With DFT (PBEsol), we obtain for a gallium-for-cobalt substitution (site 2 of 2) in Co-Ni compound Co<sub>3</sub>Ni [I4/mmm, no. 139] (1 in 24) an electronic DOS in a window of about ±0.4 eV centered on the Fermi energy of 1.072 states/eV per atom, an electron spin polarization in an energy window around E<sub>F</sub> of -62.01 %, a net spin magnetization integrated over the cell of 41.53 Bohr magnetons and a highest spin moment of any atom of 1.695 Bohr magnetons. Calculations on the (110) surface of PtGe2 [Pnnm] (4.2 Å film) with HSE06 hybrid DFT yield an electronic DOS in a window of about ±0.4 eV centered on the Fermi energy of 0.586 states/eV per atom. Calculations on NbW3Se8 [Imm2] with r²SCAN-L yield an electronic DOS in a window of about ±0.4 eV centered on the Fermi energy of 0.286 states/eV per atom. With r2SCAN meta-GGA, we obtain for W substituting for Mo in Mo2GaC MAX phase [P63/mmc] (1 in 16) an electronic DOS in a window of about ±0.4 eV centered on the Fermi energy of 0.551 states/eV per atom. Calculations on a bismuth-for-tellurium substitution (next to 1 Cd, 1 Pb and 4 Sn) in lead cadmium tin telluride Pb<sub>2</sub>CdSnTe<sub>4</sub> [P4mm, no. 99] (1 in 16) with r²SCAN+SOC yield an electronic DOS in a window of about ±0.4 eV centered on the Fermi energy of 0.206 states/eV per atom. With SG4, we obtain for a neutral nitrogen interstitial in Ta<sub>4</sub>CN [C2/m, no. 12] (36-atom cell) an electronic DOS in a window of about ±0.4 eV centered on the Fermi energy of 0.358 states/eV per atom. Calculations on v$_{W}^{0}$ in Mo2 Si8 Ti1 W1 [#123] (48 atoms/cell) with r²SCAN+SOC yield an electronic DOS in a window of about ±0.4 eV centered on the Fermi energy of 0.249 states/eV per atom. Calculations on a lead-for-indium substitution in Mg-In compound Mg<sub>3</sub>In [P6<sub>3</sub>/mmc, no. 194] (1 in 12) with HSE12s yield an electronic DOS in a window of about ±0.4 eV centered on the Fermi energy of 0.395 states/eV per atom.